{"compound": "Al_Ti substitution in the TiN(001)/amorphous HfO2/TiN(001) sandwich", "system": "electrode termination layer at interface 1, bonded to 5 N and 1 O atoms, sheet density 8.6×10¹³/cm²", "method": "DFT (r2SCAN)", "remark": "one site in one model; not checked against measurements", "formation energy at the electrode's Fermi level, against fcc Al and hcp Ti [eV]": 1.54}